DFT results

Task: estimate the r²SCAN result for a Ga atom (neighbours O at 1.80, 1.86 and 1.98 Å; H at 1.55 Å; nearest metal Zn at 2.77 Å; 1.55 Å from the defect) at an O vacancy holding one H (charge -1; as H on metal; the missing O was bonded to 2 Ga and 1 Zn; nearest metals Ga at 1.6 Å, Zn at 1.6 Å, Ga at 1.9 Å, Zn at 3.6 Å and Ga at 3.8 Å) in amorphous-phase InGaZnO4 (remark: not checked against measurements; a learned potential made the glass; metals trap two of the electrons, and in HSE06 such forms are almost never as stable as charge +1; includes a lasting rearrangement of the glass; without the cell's charged background, about 0.2 eV higher per unit of positive charge; with the core hole its sign may differ).
Answer: initial-state Ga 1s core-level binding energy shift relative to the Ga average in the defect-free film -0.03 eV and initial-state gallium 1s core-electron binding energy minus that of the same atom without the defect 0.05 eV